rock-salt magnesium oxide, C substituting for O (C(O)), net spin 1 μB at charge +5 and 0 μB at charge +4 by HSE06 hybrid DFT (remark: it has rearranged away from the named sites; one charge is never the lowest (negative U); an unsure charge correction) → generalised configuration coordinate offset ΔQ between the +5 and +4 charge states 1.37 amu^½ Å, largest atom displacement on changing charge state, +5/+4 0.14 Å
zinc-blende GaAs in F-43m, C on As's site next to a vacancy of Ga, net spin 1 μB at charge -1 and 2 μB at charge -2, in a metastable form at charge -1 by DD-r2SCAN (remark: may be a broken-symmetry spin state; the pair isn't bound at some charges) → generalised configuration coordinate offset ΔQ between the -1 and -2 charge states 3.37 amu^½ Å, largest atom displacement on changing charge state, -1/-2 0.27 Å
wurtzite aluminum nitride, pair made of an Al monovacancy and Zn substituting for Al (V(Al)–Zn(Al)), net spin 3 μB at charge +1 and 2 μB at charge 0 by HSE06 hybrid DFT (remark: the same atoms are lower as another defect; the spin is unsure; may be a broken-symmetry spin state) → generalised configuration coordinate offset ΔQ between the +1 and 0 charge states 1.71 amu^½ Å, largest atom displacement on changing charge state, +1/0 0.18 Å
cubic gallium phosphide, P monovacancy (V(P)), net spin 1 μB at charge 0 and 0 μB at charge -1 by HISS (remark: one charge is never the lowest (negative U)) → generalised configuration coordinate offset ΔQ between the 0 and -1 charge states 8.91 amu^½ Å, largest atom displacement on changing charge state, 0/-1 0.80 Å
3C-silicon carbide in F-43m, interstitial H (H(i)), net spin 1 μB at charge 0 and 0 μB at charge -1, in a metastable form at charge 0 by HISS (remark: one charge is never the lowest (negative U)) → generalised configuration coordinate offset ΔQ between the 0 and -1 charge states 0.99 amu^½ Å, largest atom displacement on changing charge state, 0/-1 0.08 Å
interstitial O near the interface of monoclinic ZrO2(001) on amorphous SiO2, 2.4 Å into the monoclinic ZrO2 from interface 1, bonded to 1 O at charge +2, bonded to 1 Si + 1 Zr at charge -2 by HSE06 hybrid DFT (remark: one site in one model; includes a wider rearrangement of the stack; the defect moves or rebonds away from this site; not converged with the cell's size; its depth differs with its charge; this method missed its lab check; includes rebonding) → mass-weighted structural difference between the equilibrium geometries in charge states +2 and 0 25.8 amu^½ Å
ZnTe in F-43m, Sc on Zn's site, net spin 0 μB at charge +1 and 1 μB at charge 0 by HISS → generalised configuration coordinate offset ΔQ between the +1 and 0 charge states 2.37 amu^½ Å, largest atom displacement on changing charge state, +1/0 0.07 Å
HZO (HfZrO4) in Pc, zirconium–oxygen divacancy (V(Zr)–V(O)), on the O site with 1 Hf + 2 Zr neighbours at a mean 2.11 Å, net spin 0 μB at charge -2 and 1 μB at charge -3 by HSE06 hybrid DFT → generalised configuration coordinate offset ΔQ between the -2 and -3 charge states 3.01 amu^½ Å, largest atom displacement on changing charge state, -2/-3 0.29 Å